Q: What does r2SCAN+rVV10 give for Ba2BiInTe5 (space group Cmc21, no. 36)?
A: The distance to the next valence band is 0.05 eV.

Task: estimate the r2SCAN meta-GGA result for MoPdRh2 (space group Pmmn, no. 59).
Answer: interband ε2 (3 eV) 32 and interband ε2 (5 eV) 7.9

Q: What does r2SCAN meta-GGA give for Cr3Na3Se8Ti (space group R-3m, no. 166)?
A: The mean electron effective mass is 0.88 m_e.

Q: What does r2SCAN meta-GGA give for Fe3IrPt4 (space group Pmma, no. 51)?
A: The resistivity times mean free path along worst axis is 20.2 ×10⁻¹⁶ Ω m² and the spin polarisation of current is 29 %.

Task: estimate the r2SCAN meta-GGA result for Ca2Ir3O9 (space group Im-3).
Answer: states at Fermi level with spin-orbit coupling 0.51 per eV per atom and cohesive energy with spin-orbit coupling 5.07 eV/atom

Task: estimate the r2SCAN meta-GGA result for Co12Fe5Y2 (space group R-3m, no. 166).
Answer: mean Bader basin volume (Y) 14.2 Å³, mean Bader basin volume (Fe) 11.6 Å³ and mean Bader basin volume (Co) 13.3 Å³

Q: What does r2SCAN + spin-orbit coupling give for Co8FeIr2 (space group C2/m, no. 12)?
A: The magnetic anisotropy constant is 8.38 MJ/m³, the magnetic anisotropy energy is 0.75 meV per magnetic atom, the magnetic anisotropy field is 12 T, the magnetic hardness parameter is 1.86, the bound on the energy product is 607 kJ/m³ and the spin magnetisation is 1.75 T.

Q: What does r2SCAN meta-GGA give for Ag2AlMgSr (space group I-4m2, no. 119)?
A: The width of hyperbolic range is 0.00 eV and the mean interband ε2 from 800 to 2500 nm is 37.

Task: estimate the r2SCAN+rVV10 result for C28H28CoN2O12 (space group P-1, no. 2).
Answer: distance to the next valence band of its spin 0.10 eV and distance to the valence top of the other spin 0.79 eV

Task: estimate the r2SCAN meta-GGA result for AuInPd2 (space group P4/mmm, no. 123).
Answer: elastic constant (C11) 211 GPa, elastic constant (C12) 118 GPa, elastic constant (C13) 132 GPa, elastic constant (C33) 204 GPa, elastic constant (C44) 75.8 GPa and elastic constant (C66) 60.2 GPa

Task: estimate the r2SCAN+U shifted to the HSE06 gap result for CeCl8CsPb2 (space group P2/m, no. 10).
Answer: refractive index at 589 nm (at 33° from c) 1.72, refractive index at 589 nm (at 33° from a) 1.77 and refractive index at 589 nm (along b) 1.79

Task: estimate the r2SCAN meta-GGA result for CeF8K2Sr (space group I-4m2, no. 119).
Answer: calculated band gap 3.02 eV